1. ordered CdSe0.25Te0.75 in P3m1: PBE (remark: without LO-TO splitting) top optical phonon 173 cm⁻¹
2. YNb in Pm-3m: PBE mean Fermi velocity 3.484 10⁵ m/s, energy relative to the P-6m2 structure 107.2 meV/atom